Calculated properties

Within LDA (VWN), a neutral vacant Ru site in Al$_2$NiRu in Fm-3m, cubic (supercell of 32 atoms) is found to have a DOS near E$_F$ (about ±0.4 eV) of 0.339 states/eV per atom.
Within GGA-PBE, ordered Ba$_{0.5}$Sr$_{0.5}$TiO$_3$ in I4mm, tetragonal is found to have a lattice constant a of 5.607 Å and a cell parameter along the c axis of 8.154 Å.
Within HSE06@PBE, CdHgTe$_3$Zn(010) surface in Imm2, orthorhombic (4.6 Å slab) is found to have an ionisation energy of 5.7 eV.
Within DFT-LDA, the (110) surface of MnCrGa2 in Fm-3m (8.2 Å film) is found to have a surface energy γ of 1.8 J m⁻².
Within GGA-PBEsol, a freestanding sheet of NbPdS$_6$Ta in Cm, monoclinic (1 monolayer) is found to have a DOS near E$_F$ (about ±0.2 eV) of 0.163 states/eV per atom.
Within GGA-PBE, orthorhombic FeTe$_2$(001) surface (3.9 Å slab) (remark: doubtful) is found to have an E$_{vac}$ − E$_F$ of 4.6 eV.
Within MACE-MPA-0 (machine-learned potential), CIn$_2$O(11-20) surface in R3m, rhombohedral (3.7 Å slab) is found to have a surface energy γ of 0.8 J m⁻².
Cd3HgSTe3 in R3m was studied in PET-OMat-S+D3(BJ) (machine-learned potential), where its Voigt–Reuss–Hill shear modulus equals 12.84 GPa, its E$_{VRH}$ equals 34.42 GPa, its C11 equals 63.14 GPa, its C12 equals 32.82 GPa, its C13 equals 20.95 GPa and its C33 equals 52.53 GPa.
Within GGA-PBE, ordered Hf$_{0.5}$Zr$_{0.5}$Si in Pmc2$_1$, orthorhombic is found to have a cell volume per atom of 17 Å³ per atom.
tetragonal AgInSe$_2$(110) surface (8.6 Å slab) was studied in GGA-PBEsol, where its electron affinity equals 4.6 eV.
The (001) surface of AlPO4 in P21 (13.4 Å film) was studied in GGA-PBEsol, where its ionisation energy equals 7.8 eV.
Within vdW-DF-cx, Pd substituting for Co in D019 Co$_3$W (on 1 of 18 sublattice sites) is found to have a DOS near E$_F$ (about ±0.4 eV) of 0.846 states/eV per atom, a degree of spin polarisation around E$_F$ of -5.50 %, a M$_{tot}$ per cell of 3.533 μB and a largest on-site spin moment of 0.261 μB.
P substituting for Te in HfTe$_2$ in P-3m1, trigonal (on 1 of 18 sublattice sites) was studied in PBE+D3(BJ), where its DOS near E$_F$ (about ±0.4 eV) equals 0.264 states/eV per atom.
Within GGA-PBE, SnSiGe in Cm is found to have a crystallographic density D$_x$ of 4.616 g/cc, a ⟨d$_{NN}$⟩ of 2.497 Å, a lattice constant a of 13.88 Å, a b of 4.204 Å, a cell parameter along the c axis of 5.975 Å and a conventional unit-cell parameter β of 115.1 °.
N substituting for O in a sheet of CdH$_2$O$_2$ (on 1 of 14 sublattice sites) was studied in HSE06+D3(BJ), where its calculated ε(lowest unoccupied) − ε(highest occupied) equals 1.641 eV and its largest on-site spin moment equals 0.545 μB.
Li substituting for Mg in F$_4$MgSr in Cmc2$_1$, orthorhombic (on 1 of 4 sublattice sites) was studied in GGA-PBE, where its M$_{tot}$ per cell equals 0.999 μB and its largest on-site spin moment equals 0.210 μB.
Within r²SCAN, the (100) surface of NiPtGeSi in Pmn21 (5.3 Å film) is found to have a calculated energy gap of 0.0 eV.
In experiments on bulk ZnO (P63mc), the band gap is 3.2 eV (300 K). Within PBEsol+D3(BJ), the (001) surface of rock-salt ZnO in Fm-3m (12.8 Å film) is found to have a calculated energy gap of 1.1 eV.
Within PBE0@PBE, ordered Mg$_{0.5}$Zn$_{0.5}$O(11-20) surface in R-3m, rhombohedral (4.5 Å slab) is found to have an ionisation energy of 6.1 eV.
Within GGA-PBE, Zr substituting for Bi (site 2 of 2) in a sheet of Bi$_2$InS$_2$SbTe$_4$ (on 1 of 4 sublattice sites) (remark: doubtful: it includes the strain energy of another functional's geometry) is found to have a ΔE$_{sub}$ of -2.2 eV.
Within PET-OMAD-S (machine-learned potential), CuZnSe2 in R3m is found to have a cell volume per atom of 21 Å³ per atom.
ordered LuAl$_{0.75}$Ga$_{0.25}$O$_3$ in R3, rhombohedral was studied in GGA-PBE, where its calculated energy gap equals 3.8 eV.
When Hf (P63/mmc) is measured, a = 3.206, c = 5.087 Å (α, hcp, 298 K) and the density is 13.1 g/cm³ (α, 300 K). hcp Hf in P6$_3$/mmc, hexagonal was studied in GGA-PBE, where its lattice constant a equals 3.202 Å, its cell parameter along the c axis equals 5.055 Å, its crystallographic density D$_x$ equals 13.21 g/cc, its ⟨d$_{NN}$⟩ equals 3.132 Å and its minimum distance between any two atoms equals 3.132 Å.
Neutral antisite Hg on the Te sublattice (next to 4 Zn) in HgSeTe$_2$Zn$_2$ in P3m1, trigonal (24-atom supercell, referenced to the pure elements) was studied in GGA-PBEsol, where its energy of formation equals 2.4 eV.
spinel Ge$_3$N$_4$ was studied in GGA-PBEsol, where its cell volume per atom equals 10 Å³ per atom.
Within GGA-PBEsol, CGe$_6$Si in P3m1, trigonal is found to have a lattice constant a of 3.803 Å and a cell parameter along the c axis of 12.56 Å.
Within rVV10, As substituting for Te (site 4 of 4) in ordered MoS$_{0.25}$Se$_{0.75}$Te in P3m1, trigonal (on 1 of 12 sublattice sites) is found to have a calculated ε(lowest unoccupied) − ε(highest occupied) of 0.000 eV.
beta1-NiZn was studied in GGA-PBE, where its formation energy equals -0.2 eV/atom.
FeW$_3$ in Fm-3m, cubic was studied in MACE-MPA-0 (machine-learned potential), where its lowest optical-branch frequency at the BZ center (negative for an imaginary mode) equals 138.7 1/cm.
A sheet of TiBr3 in R-3 (2 layers) was studied in DFT-LDA, where its E$_{vac}$ − E$_F$ equals 5.2 eV.
Within MACE-MPA-0+D3(BJ) (machine-learned potential), Hf$_3$O$_8$Sn in P3m1, trigonal is found to have a cell volume per atom of 30 Å³ per atom.
AsNiRh(100) surface in P4/nmm, tetragonal (5.3 Å slab) was studied in r²SCAN, where its E$_{vac}$ − E$_F$ equals 4.9 eV.